Calculated properties

When CsLiCl2 (space group P4/nmm) is calculated with PBEsol, at 300 K with vibrations, the PBEsol volume at room temperature including vibrational effects is 28.72 Å³/atom.

Experimentally, V2O5 (Pmmn) has a band gap of 2.2 eV. We ran r2SCAN+rVV10 on V2O5 (space group No. 150) and found that its calculated E_g is 2.26 eV.